Computed values

Compound	Symmetry	System	Theory	WF [eV]
Ta2C	R-3m	(11-20) surface, 7.7 Å film	GGA-PBEsol	3.96